Calculated properties

When CoPtNi3Al3 in P4mm, no. 99 is calculated with r²SCAN, the energy of formation is -0.50 eV/atom.

When CaAu2GeS2Se2 in C2 is calculated with PBEsol+D3(BJ), the calculated band gap is 1.45 eV.

When a cerium atom occupying a lanthanum lattice site in LaPdGa5 in P4/mmm, no. 123 (1 in 4) is calculated with HSE06, the substitution energy is -0.14 eV.

We ran PBEsol on Rb3KIn4Sb4H4 in R3m and found that its calculated band gap is 0.82 eV.

When Sc2InN3(010) in C2/c, no. 15 (4.8 Å film) is calculated with HSE06, the calculated smallest direct gap is 0.416 eV.

When a neutral hafnium self-interstitial in HfZrSn2S8 in C2/m, no. 12 (24-atom cell) is calculated with revTPSS (remark: doubtful: a label or description may not fit the structure that was computed), the calculated gap between filled and empty levels is 0.000 eV.

We ran r²SCAN on a neutral rhodium self-interstitial in Zr3RhGa5 in P31m, no. 157 (27-atom cell, from the pure elements) and found that its defect formation energy is 2.25 eV.

We ran HSE06 on ordered GaAs0.875Sb0.125 in Pm, no. 6 and found that its calculated widest gap near the Fermi level is 0.912 eV and its calculated gap between filled and empty levels is 0.912 eV.